Computed values

With r²SCAN+rVV10, we obtain for SiF2 adsorbed on bare monoclinic HfO2(-111) (coverage 0.76 per nm², intact) (remark: a bond of the surface opens) a shortest F_ads–Hf_surf bond distance of 2.40 Å, a shortest Si_ads–O_surf bond distance of 1.60 Å and a largest change in silicon-fluorine bond length on adsorption of 0.039 Å.